Task: estimate the HISS result for a Mg_Ti center in Ti-Ni-Cu compound TiNi2Cu in Pmmn, #59 (1-in-8 replacement).
Answer: electronic DOS in a window of about ±0.4 eV centered on the Fermi energy 0.372 states/eV per atom

Task: estimate the MS1 result for Zr4C3 in Cmmm.
Answer: electronic DOS in a window of about ±0.4 eV centered on the Fermi energy 0.388 states/eV per atom

Q: What does r2SCAN meta-GGA give for the Mn-Ir compound Mn3Ir in Fm-3m, #225?
A: The electronic DOS in a window of about ±0.4 eV centered on the Fermi energy is 0.591 states/eV per atom, the spin polarization near the Fermi level is 30.17 % and the maximum site-projected spin moment is 3.983 Bohr magnetons.
Experiment gives Mn3Ir (phase not stated) an ordered moment of 2.6 μB (for Mn).

Task: estimate the MVS result for Sn2TaS3TeSe2 in Cm, #8 (remark: doubtful: the average over energy may be far from the value at the Fermi level itself, and can even change the other way).
Answer: electronic DOS in a window of about ±0.4 eV centered on the Fermi energy 0.318 states/eV per atom

Task: estimate the rVV10 result for Hf3Ti2Se10 (hafnium titanium selenide) in P-3m1, #164.
Answer: electronic DOS in a window of about ±0.4 eV centered on the Fermi energy 0.276 states/eV per atom

Task: estimate the DFT (PBEsol) result for Ca4Mg3 in R-3.
Answer: electronic DOS in a window of about ±0.4 eV centered on the Fermi energy 0.900 states/eV per atom, G_Hill 10.39 GPa, Young's modulus (Voigt–Reuss–Hill average) 27.29 GPa, c11 48.40 GPa, c12 15.41 GPa and c13 9.77 GPa

Task: estimate the r2SCAN meta-GGA result for a Mn_Al center (6-fold site) in delta-Ni2Al3 in P-3m1, #164 (1-in-18 replacement).
Answer: electronic DOS in a window of about ±0.4 eV centered on the Fermi energy 0.302 states/eV per atom, spin polarization near the Fermi level 2.37 %, total magnetic moment per cell 4.491 Bohr magnetons and maximum site-projected spin moment 3.857 Bohr magnetons

Task: estimate the r2SCAN meta-GGA result for MgZr9In2 in P4/mmm.
Answer: electronic DOS in a window of about ±0.4 eV centered on the Fermi energy 0.904 states/eV per atom